DFT results

r2SCAN+rVV10 with HSE06 band edges run on SiS2 in P21/c, As on Si's site, in the growth that favours it most finished: defect formation energy at mid-gap = 1.08 eV
DFT-HSE06 run on PdPt2Te6 in P-31m, No. 162 finished: calculated monolayer band gap = 0.79 eV